First-principles data

Formula; Space group; Method; per-axis rms displacement of Ba atoms from equilibrium at 0 K [Å]; per-axis rms displacement of Mn atoms from equilibrium at 0 K [Å]; per-axis rms displacement of Te atoms from equilibrium at 0 K [Å]; per-axis rms displacement of O atoms from equilibrium at 0 K [Å]
BaMnTeO6; P312; r2SCAN+U; 0.038; 0.036; 0.030; 0.056